Formula; Symmetry; System; Method; Remark; Surface energy γ [J m-2]
YTlGeBr₆ (11-20) surface; P312, No. 149; 3.6 Å thick film; r2SCAN+SOC; doubtful: it includes the strain energy of another functional's geometry; 0.2